Calculated properties

formula; symmetry; method; result
NiAu5Ga4; C2/m; r2SCAN; resistivity × MFP, worst axis 17.8 ×10⁻¹⁶ Ω m²
Sc3Mg3PdAu2; P-62m; r2SCAN; formation energy -0.63 eV per atom